Computed values

- GaAl₅P₆ (No. 157), Ge_P center (site 2 of 3), 1 in 18: r²SCAN substitutional energy 2.75 eV
- ordered PbS₀.₇₅Se₀.₂₅ (No. 65), Sn_Pb center (next to 5 S and 1 Se), 1 in 16: HSE substitutional energy 0.48 eV
- fluorite-type PtSn2 (Fm-3m), Be substituting for Pt, 1 in 8: r²SCAN+SOC (remark: doubtful: it includes the strain energy of another functional's geometry) substitutional energy 2.41 eV
- Sn₂As₂Te₅ (No. 164), S_Te center (next to 3 As), 1 in 20: HSE (remark: doubtful: it includes the strain energy of another functional's geometry) substitutional energy -0.01 eV
- SrCuO₂ (No. 63), Zr_Cu center, 1 in 8: r²SCAN substitutional energy -4.83 eV
- YPt₂Cu (No. 123), Fe_Pt center, 1 in 16: GGA-PBEsol substitutional energy 2.31 eV
- Au4Sn2Sb (P21/m), Ga substituting for Au (7-fold site), 1 in 16: OFR2 (remark: doubtful: it includes the strain energy of another functional's geometry) substitutional energy 0.31 eV
- tetragonal GeO₂, Nb_Ge center, 1 in 8: SCAN+rVV10 (remark: doubtful: it includes the strain energy of another functional's geometry) substitutional energy -2.14 eV
- SnPtSe₄ (No. 164), Sb_Sn center, 1 in 4: optB88-vdW substitutional energy 0.60 eV
- La2Ir3RhSi4 (C222), Al substituting for Si (next to 4 Ir and 1 Si), 1 in 12: HSE substitutional energy 0.39 eV
- HfZrTi₂Se₈, As_Se center (next to 2 Ti and 1 Zr) in a sheet, 1 in 32: GGA-PBEsol substitutional energy 1.71 eV
- VFe₄Ga₃ (No. 139), Zn_Ga center (site 2 of 2), 1 in 15: GGA-PBEsol substitutional energy 0.75 eV